{"formula": "Ba₃ZnO₄", "sg": "No. 167", "xc": "TASK", "theoretical excess of the least direct gap over the band gap in TASK [eV]": 0.08}
{"formula": "La₃InO₆", "sg": "No. 14", "xc": "TASK", "theoretical excess of the least direct gap over the band gap in TASK [eV]": 0.00}
{"formula": "YScO3", "sg": "Pnma", "xc": "TASK", "theoretical excess of the least direct gap over the band gap in TASK [eV]": 0.00}
{"formula": "RhPO₄", "sg": "No. 62", "xc": "TASK", "theoretical excess of the least direct gap over the band gap in TASK [eV]": 0.03}
{"formula": "LiHf₂ZrRu₂Ir₃Al₂Si", "sg": "No. 156", "xc": "TASK", "theoretical excess of the least direct gap over the band gap in TASK [eV]": 0.05}
{"formula": "Dy2O3", "sg": "Pnma", "xc": "TASK", "remark": "4f levels left out", "theoretical excess of the least direct gap over the band gap in TASK [eV]": 0.00}
{"formula": "anticotunnite Li₂O", "xc": "TASK", "theoretical excess of the least direct gap over the band gap in TASK [eV]": 0.00}
{"formula": "ordered BeGe₀.₅Si₀.₅N₂", "sg": "No. 82", "xc": "TASK", "theoretical excess of the least direct gap over the band gap in TASK [eV]": 0.13}